{"compound": "amorphous Ga-Zn oxide (Ga:Zn = 1:1)", "system": "Zn atom (bonded to 4 O; 3.74 Å from the defect) at interstitial H (charge -1; as a hydroxyl; nearest metals Zn at 2.4 Å, Zn at 2.4 Å, Zn at 2.6 Å, Zn at 2.7 Å and Zn at 3.2 Å)", "method": "LAK on r2SCAN geometries", "remark": "such values missed their lab check; a learned potential made the glass; metals trap two of the electrons; includes a lasting rearrangement of the glass", "nuclear quadrupole coupling constant C_Q of ⁶⁷Zn [MHz]": -27.6}
{"compound": "AlZr3", "space_group": "Pm-3m", "system": "vacancy–carbon defect pair (Vac_Zr–C_i)", "method": "r2SCAN + defect scattering theory", "remark": "not checked against measurements; probably only metastable against splitting into two defects", "residual resistivity increase per at.% of defects, dilute limit [μΩ cm per at.%]": 51.2}
{"compound": "fluorite CaF2", "system": "vacancy–lanthanum defect pair (Vac_F–La_Ca), lowest-energy configuration for each charge state", "method": "hybrid DFT (HSE06)", "remark": "not checked against measurements", "transition level ε(+1/0) measured from the VBM [eV]": 7.68, "pressure coefficient of the (+1/0) transition level relative to the valence band maximum [meV/GPa]": 22, "linear pressure coefficient of E_CBM − ε(+1/0) [meV/GPa]": 54}
{"compound": "(111)A-oriented InP with a clean 2×2 surface", "system": "neutral C atom on P's site, A = 1.80 nm² per surface cell", "method": "rev-vdW-DF2//r2SCAN+rVV10", "remark": "r2SCAN+rVV10 missed its lab check; a carrier lies partly on the slab's underside", "layer-6-to-layer-2 threefold-site segregation energy, negative if favourable [eV]": 0.46, "ΔE(6→4), negative when favorable [eV]": 0.11}